| Crystal | Symmetry | Functional | dE_g/dT at 300 K [meV/K] | Zero-point renormalization of the band gap [meV] | Band gap renormalization at 300 K [meV] | E<sub>g</sub>(300 K) − E<sub>g</sub>(0 K) [meV] | Tr(ε<sub>∞</sub>)/3 |
|---|---|---|---|---|---|---|---|
| MgCd3Te4 | P-43m | DFT (r2SCAN) | -0.44 | -59 | -162 | -103 | 6.70 |